First-principles data

ωB97M-V//ωB97X-D3(BJ) run on gas-phase ligand-exchange reaction Ti(CH3)2I2 + Al(CH3)3 → Ti(CH3)3I + Al(CH3)2I (remark: not checked against measurements; a lower saddle may exist; part of the path wasn't followed, so the barrier may be higher) finished: Δ‡H at 298 K referenced to the separated reactants (singlet reaction path) = 17.3 kJ mol⁻¹
ωB97M-V//ωB97X-D3(BJ) run on the gas-phase reaction Mo(N(CH3)2)4 + cyclo[NHSiH2NHSiH2] → Mo(NHSiH2NHSiH2N(CH3)2)(N(CH3)2)3, second reactant: a molecular model of a silazane ring of two Si; surface modeled: silicon nitride (remark: not checked against measurements; a structure keeps a stray imaginary mode; part of the path wasn't followed, so the barrier may be higher; one step's saddle wasn't found in DFT) finished: TS enthalpy at 298 K relative to separated reactants (singlet pathway, step 1 of 2) = -5.1 kJ mol⁻¹
PW6B95-D3(BJ)//ωB97X-D3(BJ) run on gas-phase reaction CoCp2 + Si(OCH3)(OSiH3)3 → Co(CH3O)Cp + Si(OSiH3)3(cyclo[CHCHCHCHCH]), second reactant: a molecular model of a methoxy group; surface modeled: silica (remark: not checked against measurements; another of the model's groups binds in the highest saddle, which may lie too low; spin-contaminated) finished: H(TS) − H(separated reactants) at 298 K, doublet path, step 1 of 2 = 143.2 kJ mol⁻¹
PW6B95-D3(BJ)//ωB97X-D3(BJ) run on formation of Mo(SiBrF2)Br3 from MoBr4 and SiF2 via gas-phase insertion (remark: the same calculation in ωB97M-V missed its lab check on activation energies; a lower saddle may exist) finished: TS enthalpy at 298 K vs. separated reactants (triplet path, step 2 of 2) = -71.4 kJ mol⁻¹
PW6B95-D3(BJ)//ωB97X-D3(BJ) run on gas-phase ligand-exchange reaction PtH(CH3)(CO)2 + SiH4 → PtH2(CO)2 + SiH3CH3 (remark: not checked against measurements; DFT didn't confirm the whole path) finished: TS enthalpy at 298 K relative to separated reactants (singlet pathway, step 1 of 2) = 73.3 kJ mol⁻¹
PBE0-D3(BJ)//ωB97X-D3(BJ) run on the gas-phase silylation Rh(acac)(cod) + SiHCl3 → Rh(SiCl3)(cod) + Hacac, Hacac: acetylacetone (enol), acac: acetylacetonate, cod: 1,5-cyclooctadiene (remark: not checked against measurements) finished: TS enthalpy at 298 K relative to separated reactants (singlet pathway, step 2 of 2) = 56.7 kJ mol⁻¹
r2SCAN-D4//ωB97X-D3(BJ) run on gas-phase ligand-exchange reaction IrCl(CO)3 + Si2H6 → IrH(CO)3 + SiH3SiH2Cl (remark: not checked against measurements) finished: TS enthalpy at 298 K relative to separated reactants (singlet pathway, step 2 of 2) = 30.8 kJ mol⁻¹
ωB97M-V//ωB97X-D3(BJ) run on Ir(acac)(CO)2 + AlH(CH3)2 → IrH(CO)2 + Al(acac)(CH3)2 (gas phase), acac: acetylacetonate (remark: not checked against measurements; a lower saddle may exist) finished: TS enthalpy at 298 K relative to separated reactants (singlet pathway, step 1 of 2) = -61.4 kJ mol⁻¹
CCSD(T)//ωB97X-D3(BJ) run on the gas-phase addition CrO2Cl2 + BCl3 → CrO(BCl2O)Cl3 (remark: not checked against measurements; part of the path wasn't followed, so the barrier may be higher; its basis overbinds saddles with such heavy atoms, so the barrier is probably too low) finished: TS enthalpy at 298 K relative to separated reactants (singlet pathway, step 1 of 2) = 67.1 kJ mol⁻¹
r2SCAN-D4//ωB97X-D3(BJ) run on the gas-phase insertion NiCl2 + SiHCl → Ni(SiHCl2)Cl (remark: the same calculation in ωB97M-V missed its lab check on activation energies; spin-contaminated; part of the path wasn't followed, so the barrier may be higher) finished: Δ‡H at 298 K referenced to the separated reactants (singlet reaction path) = -118.1 kJ mol⁻¹
PBE0-D3(BJ)//ωB97X-D3(BJ) run on gas-phase ligand-exchange reaction HfF4 + SnCl4 → HfClF3 + SnCl3F (remark: not checked against measurements) finished: TS enthalpy at 298 K relative to separated reactants (singlet pathway, step 1 of 2) = -5.3 kJ mol⁻¹
ωB97M-V//ωB97X-D3(BJ) run on gas-phase ligand exchange Rh(C2H4)2(acac) + SiH3N(CH3)2 → Rh(N(CH3)2)(C2H4)2 + SiH3OC(CH3)(CHC(CH3)(O)), acac: acetylacetonate (remark: not checked against measurements) finished: TS enthalpy at 298 K relative to separated reactants (singlet pathway, step 1 of 2) = 48.1 kJ mol⁻¹
PBE0-D3(BJ)//ωB97X-D3(BJ) run on gas-phase oxidative addition Ir(EtCp)(CO) + SiH2Cl2 → IrH(SiHCl2)(EtCp)(CO) (remark: the same calculation in ωB97M-V missed its lab check on activation energies; part of the path wasn't followed, so the barrier may be higher; a lower saddle may exist; strong spin-orbit coupling is left out) finished: enthalpy of activation at 298 K from the separated reactants, triplet pathway = -24.4 kJ mol⁻¹
PBE0-D3(BJ)//ωB97X-D3(BJ) run on gas-phase ligand exchange Co(acac)2 + AlH(CH3)2 → CoH(acac) + Al(acac)(CH3)2, acac: acetylacetonate (remark: not checked against measurements) finished: enthalpy of TS 2 of 2 at 298 K relative to the separated reactants, quartet surface = -100.9 kJ mol⁻¹
PBE0-D3(BJ)//ωB97X-D3(BJ) run on gas-phase protolysis Ti(N(CH3)2)3Cp + HI → Ti(N(CH3)2)2CpI + HN(CH3)2 (remark: the same calculation in ωB97M-V missed its lab check on activation energies) finished: TS enthalpy at 298 K relative to separated reactants (singlet pathway, step 2 of 2) = -99.5 kJ mol⁻¹
PBE0-D3(BJ)//ωB97X-D3(BJ) run on gas-phase ligand-exchange reaction HfI4 + TiCl4 → HfClI3 + TiCl3I (remark: not checked against measurements; a lower saddle may exist) finished: TS enthalpy at 298 K relative to separated reactants (singlet pathway, step 2 of 2) = -10.0 kJ mol⁻¹
PW6B95-D3(BJ)//ωB97X-D3(BJ) run on the gas-phase protolysis SiCl(NH2)3 + NH3 → Si(NH2)4 + HCl (remark: the same calculation in ωB97M-V missed its lab check on activation energies) finished: TS enthalpy at 298 K relative to separated reactants (singlet pathway, step 1 of 2) = 24.4 kJ mol⁻¹
ωB97M-V//ωB97X-D3(BJ) run on gas-phase ligand exchange W((CH3)3CN)2(N(CH3)2)2 + BH3 → WH((CH3)3CN)2(N(CH3)2) + BH2N(CH3)2 (remark: not checked against measurements) finished: TS enthalpy at 298 K relative to separated reactants (singlet pathway, step 2 of 2) = -98.8 kJ mol⁻¹
r2SCAN-D4//ωB97X-D3(BJ) run on the gas-phase ligand exchange MoO2Cl2 + BBr3 → MoO2BrCl + BBr2Cl (remark: not checked against measurements) finished: TS enthalpy at 298 K relative to separated reactants (singlet pathway, step 1 of 2) = 35.9 kJ mol⁻¹
ωB97M-V//ωB97X-D3(BJ) run on gas-phase ligand exchange NbH3Cp2 + AlCl3 → NbH3CpCl + AlCpCl2 (remark: not checked against measurements) finished: TS enthalpy at 298 K relative to separated reactants (singlet pathway, step 1 of 2) = 74.7 kJ mol⁻¹
r2SCAN-D4//ωB97X-D3(BJ) (ωB97X-V for some structures) run on gas-phase ligand-exchange reaction RuCl2(CO)3 + Al(CH3)3 → Ru(CH3)Cl(CO)3 + Al(CH3)2Cl (remark: not checked against measurements) finished: TS enthalpy at 298 K relative to separated reactants (singlet pathway, step 2 of 2) = -81.2 kJ mol⁻¹
r2SCAN-D4//ωB97X-D3(BJ) run on gas-phase ligand-exchange reaction NiCl2 + Al(C2H5)3 → Ni(C2H5)Cl + Al(C2H5)2Cl (remark: not checked against measurements) finished: TS enthalpy at 298 K relative to separated reactants (singlet pathway, step 2 of 2) = -130.7 kJ mol⁻¹
ωB97M-V//ωB97X-D3(BJ) run on RhCl(PF3)2 + SiHCl3 → Rh(SiCl3)(PF3)2 + HCl (silylation, gas phase) (remark: not checked against measurements) finished: TS enthalpy at 298 K relative to separated reactants (singlet pathway, step 2 of 2) = -6.8 kJ mol⁻¹
ωB97M-V//ωB97X-D3(BJ) run on the gas-phase ligand exchange Ti(CH3)2Cp2 + AlCl3 → Ti(CH3)2CpCl + AlCpCl2 (remark: not checked against measurements; a lower saddle may exist) finished: TS enthalpy at 298 K relative to separated reactants (singlet pathway, step 1 of 2) = 22.5 kJ mol⁻¹